| Compound | Space group | System | Method | Remark | Result |
|---|---|---|---|---|---|
| monoclinic Hg2Te2Se3S | Cm | - | rVV10 | doubtful: the cell and its end members may not have kept one structure | mixing enthalpy with respect to C2/m HgTeSe2 and C2/m HgTeS2 4.136 meV atom⁻¹ |
| tetragonal Mg2HfZr3In6 | I4mm | at 4.5 gigapascals | HSE06 | - | calculated Eg 0.00 eV |
| monoclinic Cu2SiS3 | - | uniaxial strain ∥ [001]: +3.6% | vdW-DF3-opt1 | - | strain energy per atom 6.487 meV atom⁻¹; tension-positive uniaxial stress 3.591 GPa |
| trigonal TaWMo4 | P-3m1 | - | AM05 | doubtful: it includes the strain energy of another functional's geometry | heat of formation -0.07 eV per atom |
| tetragonal Mg2ZnO3 | I4/mmm | at 8 gigapascals | HSE06+BSE | - | RI at 589 nm (incl. excitons) 1.881 |
| tetragonal HfZr3V4Ge4 | I4mm | - | r2SCAN+D3(BJ)-ATM | - | V/N 16.6 A^3/atom |
| orthorhombic Co4Pt | Immm | at the lattice parameters of Co4Ni | PBEsol | - | softest optical mode frequency at q = 0 (negative if unstable) 114.3 cm-1 |
| monoclinic TlHfS2Cl | P21/m | uniaxial strain ∥ [010]: -1.5% | PET-OMAD-S (machine-learned potential) | - | V/N 25.3 A^3/atom |
| orthorhombic NiPt3Co4 | C222 | - | r2SCAN | - | heat of formation -0.10 eV per atom |
| trigonal NaLiGeF6 | P312 | - | r2SCAN | - | volumetric mass density 3.380 g/cm3; nearest-neighbor distance averaged over all atoms 1.883 Å; a 5.032 Å; lattice parameter c 4.851 Å; mean distance d_avg of the 6 nearest atoms from the Na site 2.311 Å |
| orthorhombic CsK3Cl4 | Cmmm | - | r2SCAN+D4 | - | calculated minimum direct band gap 5.590 eV |
| hexagonal SrCaNCl | P63mc | - | r2SCAN | - | volumetric mass density 3.510 g/cm3; nearest-neighbor distance averaged over all atoms 2.627 Å; a 3.756 Å; lattice parameter c 13.72 Å; mean distance d_avg of the 6 nearest atoms from the Cl site 3.050 Å |
| ZrSe2 | Cmc21 | - | r2SCAN+D3(BJ) | - | V/N 25.9 A^3/atom |
| tetragonal Co2PdSi2 | P4/mbm | - | SevenNet-0 (machine-learned potential) | - | heat of formation -0.56 eV per atom |
| tetragonal AlNb2Ru3 | P4/mmm | - | HSE06 | - | N(E) within ~0.2 eV of EF 0.424 states/eV per atom |
| monoclinic Pt5Cd | C2/m | - | MACE-MPA-0 (machine-learned potential) | - | isotropic shear modulus μ (Hill approximation) 56.68 GPa; Young's modulus (Voigt–Reuss–Hill average) 155.9 GPa; Voigt-Reuss-Hill Poisson ratio ν_VRH 0.376; speed of sound (longitudinal, polycrystalline) 3.905 km/s; isotropic aggregate VS 1.744 km/s; θD from elastic constants 231.7 K |
| FeB-type HfSi | Pnma | +3.38% shear strain between [010] and [100] | PET-MAD-S 1.6 (machine-learned potential) | - | strain energy per atom 7.982 meV atom⁻¹; tangential stress 4.518 GPa |
| rhombohedral CaLuS2 | R-3m | - | PET-OMat-S (machine-learned potential) | - | isotropic shear modulus μ (Hill approximation) 47.39 GPa; Young's modulus (Voigt–Reuss–Hill average) 117.6 GPa; elastic stiffness coefficient c11 136.0 GPa; elastic stiffness coefficient c12 38.40 GPa; elastic stiffness coefficient c13 54.06 GPa; elastic stiffness coefficient c33 117.1 GPa |
| tetragonal BaSrZn | P4/mmm | - | PET-MAD-S 1.6 (machine-learned potential) | without LO-TO splitting | highest-frequency Γ mode without LO–TO splitting 105 cm-1 |
| tetragonal FeCu2Ga4 | I4/mmm | (100) biaxial strain, ε = -3% | HSE06 | - | N(E) within ~0.2 eV of EF 0.329 states/eV per atom; strain energy per atom 21.06 meV atom⁻¹; ⟨σ∥⟩ (tension positive) -8.451 GPa |
| trigonal Ta2NbW3C3 | P3m1 | - | HSE06 | - | N(E) within ~0.2 eV of EF 0.272 states/eV per atom |
| Ti3Zn2Ga | P4/mmm | - | HSE06 | - | calculated Eg 0.00 eV |
| cubic MgYScIn | F-43m | - | r2SCAN+rVV10 | - | calculated Eg 0.00 eV |
| Nb2Ti2GeSi | P4mm | - | MACE-MPA-0 (machine-learned potential) | without LO-TO splitting | highest-frequency Γ mode without LO–TO splitting 377 cm-1 |
| monoclinic Ta3NbAs4S4 | Pm | - | BEEF-vdW | - | V/N 18.3 A^3/atom |
| orthorhombic CdZnHg2STe3 | Amm2 | (001) biaxial strain, ε = -0.8% | r2SCAN | - | strain energy per atom 0.590 meV atom⁻¹; ⟨σ∥⟩ (tension positive) -0.381 GPa |
| LiLa2NbO6 | P21/c | - | r2SCAN+D3(BJ) | - | CBM effective mass 2.06 m_e |
| trigonal Ca2CdO3 | P-3m1 | - | r2SCAN | without LO-TO splitting | highest-frequency Γ mode without LO–TO splitting 506 cm-1 |
| rhombohedral Cd6MgTe7 | R3m | - | PET-OMat-S (machine-learned potential) | - | bulk elastic modulus 35 GPa |
| hexagonal GaSi5 | P-6m2 | - | PBEsol | - | calculated Eg 0.00 eV |
| Sr2ZrAlO6 | Fm-3m | - | r2SCAN | - | heat of formation -3.21 eV per atom |
| cubic Ti6PdCu | Pm-3 | - | PET-OMAD-S (machine-learned potential) | - | isotropic shear modulus μ (Hill approximation) 54.76 GPa; Young's modulus (Voigt–Reuss–Hill average) 143.0 GPa; elastic stiffness coefficient c11 199.2 GPa; elastic stiffness coefficient c12 84.34 GPa; elastic stiffness coefficient c44 53.04 GPa; Voigt-Reuss-Hill Poisson ratio ν_VRH 0.306 |